crystal  symmetry  case  method  remark  result
monoclinic HfO2  P21/c  Lu on Hf's site next to W on Hf's site, charge -1, spin 1, about C1 symmetry, nucleus: O with 1 W at 1.99 Å, 1 Hf at 2.03 Å and 1 Lu at 2.27 Å, 1.99 Å from the atom with the most spin  DD-PBE0 on HSE06 geometries  -  isotropic ¹⁷O hyperfine coupling a 0.12 MHz; axial ¹⁷O hyperfine coupling b (A∥ = a + 2b) -2.65 MHz; quadrupole coupling eQVzz/h of ¹⁷O -2.70 MHz; net spin on the atom (in its Voronoi cell) 0.064 electrons
HfZrO4  Pc  F on O's site next to Ti on Hf's site, polar orthorhombic phase, Hf and Zr in alternate (001) planes, charge 0, spin 1/2, on the O site with 2 Hf and 1 Zr at a mean 2.11 Å, about C1 symmetry, nucleus: O with 1 Ti at 2.10 Å, 1 Hf at 2.11 Å and 2 Zr at 2.14 to 2.24 Å, 2.1 Å from the atom with the most spin  r2SCAN on HSE06 geometries  in a test radical the isotropic part was over 25% off the all-electron value  isotropic ¹⁷O hyperfine coupling a -0.86 MHz; axial ¹⁷O hyperfine coupling b (A∥ = a + 2b) -3.19 MHz
α-Al$_2$O$_3$  -  Mg$_\text{Al}$-Zn$_\text{Al}$, charge -1, spin 1/2, about C1 symmetry, nucleus: O with 3 Al at 1.82 to 1.96 Å and 1 Mg at 2.09 Å, 2.73 Å from the atom with the most spin  DD-PBE0 on HSE06 geometries  HSE06, which gave the structure, may spread the hole too far  isotropic ¹⁷O hyperfine coupling a -7.94 MHz; axial ¹⁷O hyperfine coupling b (A∥ = a + 2b) -9.08 MHz; net spin on the atom (in its Voronoi cell) 0.050 electrons